[r²SCAN+rVV10] Na3Ce2ThSe6 (sodium cerium thorium selenide) (C2/m): DOS at the Fermi level (SOC included) = 0.53 per eV per atom